Simulation summary

harmonic transition-state theory on rev-vdW-DF2 run on dissociation of adsorbed C2H5 into CH3CH* and H* on Al-terminated θ-CuAl2(001) (remark: this method missed its lab check on barriers) finished: log10(k1/s⁻¹), forward step, T = 200 °C = -1.5, log10(k1/s⁻¹), forward step, T = 300 °C = 1.0, log10(k1/s⁻¹), forward step, T = 400 °C = 2.8, common logarithm of the rate constant of the back reaction in s⁻¹ per site, at 300 °C and unit coverages = 1.2
harmonic transition-state theory on rev-vdW-DF2 run on scission of surface-bound (CH3)2NNH2 into surface-bound N(CH3)2 and NH2 on Rh(111) (remark: this method missed its lab check on barriers) finished: log10(k1/s⁻¹), forward step, T = 200 °C = 10.2, log10(k1/s⁻¹), forward step, T = 300 °C = 10.8, log10(k1/s⁻¹), forward step, T = 400 °C = 11.2, common logarithm of the rate constant of the back reaction in s⁻¹ per site, at 300 °C and unit coverages = 0.7, common logarithm of the reaction probability per molecule striking the surface from the gas at 300 °C = 0.0
harmonic transition-state theory on RPBE//rev-vdW-DF2 run on surface decomposition of CH3CO* to CH3C* + O* on the Al termination of RuAl(100) finished: log10(k1/s⁻¹), forward step, T = 200 °C = 3.3, log10(k1/s⁻¹), forward step, T = 300 °C = 4.9, log10(k1/s⁻¹), forward step, T = 400 °C = 6.0, common logarithm of the rate constant of the back reaction in s⁻¹ per site, at 300 °C and unit coverages = 8.3
harmonic transition-state theory on rev-vdW-DF2 run on the reaction cyclo[C(CH2CH3)CH2CH2CH2CH2CH]* → cyclo[C(CH2CH3)CH2CH2CH2CHCH]* + H* on Mo(321) (remark: this method missed its lab check on barriers) finished: log10(k1/s⁻¹), forward step, T = 200 °C = 11.8, log10(k1/s⁻¹), forward step, T = 300 °C = 12.0, log10(k1/s⁻¹), forward step, T = 400 °C = 12.2, common logarithm of the rate constant of the back reaction in s⁻¹ per site, at 300 °C and unit coverages = 3.3, common logarithm of the reaction probability per molecule striking the surface from the gas at 300 °C = 0.0
harmonic transition-state theory on optB88-vdW//rev-vdW-DF2 run on surface decomposition of SiH2Br* to SiH2* + Br* on the Si termination of TaSi2(10-12) (remark: the same calculation in rev-vdW-DF2 missed its lab check on barriers) finished: log10(k1/s⁻¹), forward step, T = 200 °C = 11.3, log10(k1/s⁻¹), forward step, T = 300 °C = 11.6, log10(k1/s⁻¹), forward step, T = 400 °C = 11.8, common logarithm of the rate constant of the back reaction in s⁻¹ per site, at 300 °C and unit coverages = 7.1
harmonic transition-state theory on r²SCAN+rVV10//rev-vdW-DF2 run on AlH(CH3)I* fragmentation step giving AlHI* + CH3* on an Al3Sc(111) slab with an Al/Sc mixed termination (remark: the same calculation in rev-vdW-DF2 missed its lab check on barriers) finished: log10(k1/s⁻¹), forward step, T = 200 °C = 3.4, log10(k1/s⁻¹), forward step, T = 300 °C = 4.9, log10(k1/s⁻¹), forward step, T = 400 °C = 6.0, common logarithm of the rate constant of the back reaction in s⁻¹ per site, at 300 °C and unit coverages = 7.5, common logarithm of the reaction probability per molecule striking the surface from the gas at 300 °C = 0.0
harmonic transition-state theory on optB88-vdW//rev-vdW-DF2 run on reaction C2* → 2 C* on Si-terminated C49-TiSi2(021) (axes a < c < b) (remark: the same calculation in rev-vdW-DF2 missed its lab check on barriers) finished: log10(k1/s⁻¹), forward step, T = 200 °C = 4.9, log10(k1/s⁻¹), forward step, T = 300 °C = 6.4, log10(k1/s⁻¹), forward step, T = 400 °C = 7.5, common logarithm of the rate constant of the back reaction in s⁻¹ per site, at 300 °C and unit coverages = -2.6
harmonic transition-state theory on RPBE//rev-vdW-DF2 run on scission of surface-bound Si(CH3)2(OH) into surface-bound Si(CH3)2 and OH on W(110) finished: log10(k1/s⁻¹), forward step, T = 200 °C = 6.9, log10(k1/s⁻¹), forward step, T = 300 °C = 8.0, log10(k1/s⁻¹), forward step, T = 400 °C = 8.8, common logarithm of the rate constant of the back reaction in s⁻¹ per site, at 300 °C and unit coverages = 7.4
harmonic transition-state theory on r²SCAN+rVV10//rev-vdW-DF2 run on reaction AlCpI2* → AlCpI* + I* on Al-terminated γ-TiAl(110) (remark: the same calculation in rev-vdW-DF2 missed its lab check on barriers; the barrier may be too low, as DFT didn't follow the whole path; the slab's lower magnetic state isn't used) finished: log10(k1/s⁻¹), forward step, T = 200 °C = 3.4, log10(k1/s⁻¹), forward step, T = 300 °C = 5.1, log10(k1/s⁻¹), forward step, T = 400 °C = 6.2, common logarithm of the rate constant of the back reaction in s⁻¹ per site, at 300 °C and unit coverages = 2.3, common logarithm of the reaction probability per molecule striking the surface from the gas at 300 °C = 0.0
harmonic transition-state theory on rev-vdW-DF2 run on the reaction Cu(Me-amd)* + H* → Cu* + HMe-amd* on Cu(111), HMe-amd: N,N'-dimethylacetamidine, Me-amd: N,N'-dimethylacetamidinate (remark: this method missed its lab check on barriers; the saddle is only one stage's, and another may be higher; DFT didn't follow the whole path) finished: log10(kf/s⁻¹) at 200 °C, per site at unit coverages = 6.0, log10(kf/s⁻¹) at 300 °C, per site at unit coverages = 7.3, log10(kf/s⁻¹) at 400 °C, per site at unit coverages = 8.3, common logarithm of the rate constant of the back reaction in s⁻¹ per site, at 300 °C and unit coverages = 7.5
harmonic transition-state theory on RPBE//rev-vdW-DF2 run on SiH2N(C(CH3)(NCH3))(CH3)* → Me-amd* + SiH2* on Ni-terminated δ-Ni2Si(100) (b < a < c), Me-amd: N,N'-dimethylacetamidinate (remark: no saddle was found on the path) finished: log10(k1/s⁻¹), forward step, T = 200 °C = 11.7, log10(k1/s⁻¹), forward step, T = 300 °C = 12.2, log10(k1/s⁻¹), forward step, T = 400 °C = 12.6, common logarithm of the rate constant of the back reaction in s⁻¹ per site, at 300 °C and unit coverages = 11.7
harmonic transition-state theory on r²SCAN+rVV10//rev-vdW-DF2 run on the reaction CH3CH* → CH2CH* + H* on Mo/Si-terminated tetragonal MoSi2(110) (remark: the same calculation in rev-vdW-DF2 missed its lab check on barriers) finished: log10(k1/s⁻¹), forward step, T = 200 °C = 6.3, log10(k1/s⁻¹), forward step, T = 300 °C = 7.4, log10(k1/s⁻¹), forward step, T = 400 °C = 8.1, common logarithm of the rate constant of the back reaction in s⁻¹ per site, at 300 °C and unit coverages = 8.7
harmonic transition-state theory on r²SCAN+rVV10//rev-vdW-DF2 run on scission of surface-bound Ru(PF2)(PF3)2 into surface-bound Ru(PF2)(PF3) and PF3 on Ru(0001) (remark: the same calculation in rev-vdW-DF2 missed its lab check on barriers; an earlier saddle may be higher) finished: log10(k1/s⁻¹), forward step, T = 200 °C = 9.5, log10(k1/s⁻¹), forward step, T = 300 °C = 10.0, log10(k1/s⁻¹), forward step, T = 400 °C = 10.4, common logarithm of the rate constant of the back reaction in s⁻¹ per site, at 300 °C and unit coverages = 5.8
harmonic transition-state theory on r²SCAN+rVV10//rev-vdW-DF2 run on the reaction Zn(C2H5)* → Zn* + C2H5* on Ir(111) (remark: the same calculation in rev-vdW-DF2 missed its lab check on barriers; no saddle, as the path falls straight to the products) finished: log10(k1/s⁻¹), forward step, T = 200 °C = 10.1, log10(k1/s⁻¹), forward step, T = 300 °C = 10.2, log10(k1/s⁻¹), forward step, T = 400 °C = 10.3, common logarithm of the rate constant of the back reaction in s⁻¹ per site, at 300 °C and unit coverages = 9.2
harmonic transition-state theory on optB88-vdW//rev-vdW-DF2 run on decomposition of HCN* into CH* and N* over Ni/Si-terminated NiSi(010) (lattice constants ordered b < a < c) (remark: the same calculation in rev-vdW-DF2 missed its lab check on barriers) finished: log10(k1/s⁻¹), forward step, T = 200 °C = 1.5, log10(k1/s⁻¹), forward step, T = 300 °C = 3.5, log10(k1/s⁻¹), forward step, T = 400 °C = 4.9, common logarithm of the rate constant of the back reaction in s⁻¹ per site, at 300 °C and unit coverages = -3.3, common logarithm of the reaction probability per molecule striking the surface from the gas at 300 °C = 0.0
harmonic transition-state theory on rev-vdW-DF2 run on elementary step CH3NC(CH2)NCH3* + * → CH3NCNCH3* + CH2* on Si-terminated CoSi2(111) (remark: this method missed its lab check on barriers; no saddle, as the path falls straight to the products) finished: log10(k1/s⁻¹), forward step, T = 200 °C = 2.3, log10(k1/s⁻¹), forward step, T = 300 °C = 4.5, log10(k1/s⁻¹), forward step, T = 400 °C = 6.0, common logarithm of the rate constant of the back reaction in s⁻¹ per site, at 300 °C and unit coverages = 3.3
harmonic transition-state theory on r²SCAN+rVV10//rev-vdW-DF2 run on formation of MoNF* and H* from Mo(NH)F* on the Mo/N-terminated β-Mo2N(001) slab (remark: the same calculation in rev-vdW-DF2 missed its lab check on barriers) finished: log10(k1/s⁻¹), forward step, T = 200 °C = 1.5, log10(k1/s⁻¹), forward step, T = 300 °C = 3.5, log10(k1/s⁻¹), forward step, T = 400 °C = 5.0, common logarithm of the rate constant of the back reaction in s⁻¹ per site, at 300 °C and unit coverages = 3.7
harmonic transition-state theory on rev-vdW-DF2 run on Ti(NH)Cl2* + H* → Ti(NH)Cl* + HCl* on TiN(100) (N/Ti termination) (remark: this method missed its lab check on barriers; the path may rise further; a much lower path may exist; only an estimate, as no saddle converged; a reactant or product has no intact minimum) finished: log10(kf/s⁻¹) at 200 °C, per site at unit coverages = -15.8, log10(kf/s⁻¹) at 300 °C, per site at unit coverages = -11.0, log10(kf/s⁻¹) at 400 °C, per site at unit coverages = -7.6
harmonic transition-state theory on RPBE//rev-vdW-DF2 run on reaction NiCl* → Ni* + Cl* on Al/Ni-terminated NiAl(110) precovered with 7.5 AlCl per nm², A = 0.94 nm² (remark: the layer rearranges into a higher form than its reference, and a lower one may exist; the barrier may be far too high, as the top wasn't joined to the reactant; no saddle, as the path falls straight to the products) finished: log10(k1/s⁻¹), forward step, T = 200 °C = 4.0, log10(k1/s⁻¹), forward step, T = 300 °C = 5.4, log10(k1/s⁻¹), forward step, T = 400 °C = 6.4
harmonic transition-state theory on r²SCAN+rVV10//rev-vdW-DF2 run on reaction HfCl* → Hf* + Cl* on Si-terminated HfSi(210) (axes b < c < a) (remark: the same calculation in rev-vdW-DF2 missed its lab check on barriers) finished: log10(k1/s⁻¹), forward step, T = 200 °C = -1.2, log10(k1/s⁻¹), forward step, T = 300 °C = 1.2, log10(k1/s⁻¹), forward step, T = 400 °C = 2.9, common logarithm of the rate constant of the back reaction in s⁻¹ per site, at 300 °C and unit coverages = 10.9
harmonic transition-state theory on optB88-vdW//rev-vdW-DF2 run on reaction Al(CH3CH(CH2)CH3)2(N(CH3)2)* → Al(CH3CH(CH2)CH3)2* + N(CH3)2* on Al-terminated Al3Ti(110) (remark: the same calculation in rev-vdW-DF2 missed its lab check on barriers) finished: log10(k1/s⁻¹), forward step, T = 200 °C = 4.7, log10(k1/s⁻¹), forward step, T = 300 °C = 6.2, log10(k1/s⁻¹), forward step, T = 400 °C = 7.3, common logarithm of the rate constant of the back reaction in s⁻¹ per site, at 300 °C and unit coverages = 5.4, common logarithm of the reaction probability per molecule striking the surface from the gas at 300 °C = 0.0
harmonic transition-state theory on r²SCAN+rVV10//rev-vdW-DF2 run on surface reaction MoI(ads) → Mo(ads) + I(ads) on Si-terminated Mo3Si(110) (remark: the same calculation in rev-vdW-DF2 missed its lab check on barriers) finished: log10(k1/s⁻¹), forward step, T = 200 °C = 2.3, log10(k1/s⁻¹), forward step, T = 300 °C = 4.0, log10(k1/s⁻¹), forward step, T = 400 °C = 5.3, common logarithm of the rate constant of the back reaction in s⁻¹ per site, at 300 °C and unit coverages = 11.1
harmonic transition-state theory on RPBE//rev-vdW-DF2 run on surface decomposition of CH2CHCC* to CHCHCC* + H* on the Al termination of Al3Ta(110) finished: log10(k1/s⁻¹), forward step, T = 200 °C = 2.2, log10(k1/s⁻¹), forward step, T = 300 °C = 4.2, log10(k1/s⁻¹), forward step, T = 400 °C = 5.6, common logarithm of the rate constant of the back reaction in s⁻¹ per site, at 300 °C and unit coverages = 7.5
harmonic transition-state theory on optB88-vdW//rev-vdW-DF2 run on reaction CHNC(CH3)NC* + O* → CNC(CH3)NC* + OH* on the Co(0001) surface (remark: the same calculation in rev-vdW-DF2 missed its lab check on barriers) finished: log10(kf/s⁻¹) at 200 °C, per site at unit coverages = 3.2, log10(kf/s⁻¹) at 300 °C, per site at unit coverages = 5.2, log10(kf/s⁻¹) at 400 °C, per site at unit coverages = 6.5, common logarithm of the rate constant of the back reaction in s⁻¹ per site, at 300 °C and unit coverages = 1.9
harmonic transition-state theory on r²SCAN+rVV10//rev-vdW-DF2 run on elementary step Zn(C2H5)(acac)* → Zn(C2H5)* + acac* over the Ni(111) slab, acac: acetylacetonate (remark: the same calculation in rev-vdW-DF2 missed its lab check on barriers; no saddle was found on the path) finished: log10(k1/s⁻¹), forward step, T = 200 °C = 12.8, log10(k1/s⁻¹), forward step, T = 300 °C = 12.9, log10(k1/s⁻¹), forward step, T = 400 °C = 13.0, common logarithm of the rate constant of the back reaction in s⁻¹ per site, at 300 °C and unit coverages = 11.7, common logarithm of the reaction probability per molecule striking the surface from the gas at 300 °C = 0.0